DFT results

BaSc11Zr4N16 (I4/mmm) was studied in r2SCAN, where its calculated band gap equals 0.00 eV.
Within HSE06, ordered Mg<sub>0.8</sub>Cd<sub>0.2</sub>O (C2/m, monoclinic) is found to have a calculated band gap of 4.46 eV.
Within r2SCAN+rVV10, SrPbF<sub>4</sub> (P4/mmm, tetragonal) is found to have a calculated band gap of 4.64 eV.
AgAl<sub>5</sub>Te<sub>8</sub> (P-42m, tetragonal) was studied in HSE06, where its calculated band gap equals 1.64 eV.
Within r2SCANh, cubic indium monoarsenide (F-43m, cubic) is found to have a calculated band gap of 0.53 eV. In the lab, it shows a band gap of 0.35 eV (298 K).
Within HSE06, CuZnScO3 (R3m) is found to have a calculated band gap of 2.93 eV.
Within HSE06, Mg<sub>3</sub>GeS<sub>4</sub> (Cmmm, orthorhombic) is found to have a calculated band gap of 2.27 eV.
Within HSE06, NaLiO (P63/mmc) is found to have a calculated band gap of 4.83 eV.
Within r2SCAN, TiTe (P63/mmc) is found to have a calculated band gap of 0.00 eV.
Zn16Si16N31H (P1) was studied in r2SCANh, where its calculated band gap equals 3.06 eV.
NaPtGa<sub>2</sub> (R-3m, rhombohedral) was studied in HSE06, where its calculated band gap equals 0.00 eV.
Within HSE06, Co<sub>3</sub>IrSb<sub>4</sub>S<sub>4</sub> (R3, rhombohedral) is found to have a calculated band gap of 1.46 eV.
SiAsS (P2/m, monoclinic) was studied in HSE06+D3, where its calculated band gap equals 1.41 eV.
Ba<sub>8</sub>Ni<sub>3</sub>Ta<sub>4</sub>O<sub>24</sub> (R-3m, rhombohedral) was studied in r2SCAN+U, where its calculated band gap equals 1.42 eV.
Within r2SCAN, SrPtO<sub>3</sub> (Pnma, orthorhombic) is found to have a calculated band gap of 0.68 eV.
Within TASK, Zr<sub>2</sub>TeO<sub>7</sub> (P2<sub>1</sub>/c, monoclinic) is found to have a calculated band gap of 3.21 eV.